Calculated properties

Ti2C (P-3m1)
functional: r²SCAN+SOC
N(E) within ~0.4 eV of EF: 0.781 states/eV per atom

Cr2P (Fm-3m)
functional: DFT-r2SCAN
N(E) within ~0.4 eV of EF: 0.662 states/eV per atom
electron spin polarization in an energy window around EF: -41.22 %
highest spin moment of any atom: 2.956 μ_B

hexagonal V2N
functional: DFT (LDA)
N(E) within ~0.4 eV of EF: 0.588 states/eV per atom

FeMoCoPt (P4/nmm), m/n superlattice, m = 1, n = 1
functional: PBEsol+SOC
N(E) within ~0.4 eV of EF: 0.957 states/eV per atom
highest spin moment of any atom: 2.610 μ_B
magnitude of the largest atomic orbital magnetic moment: 0.056 μ_B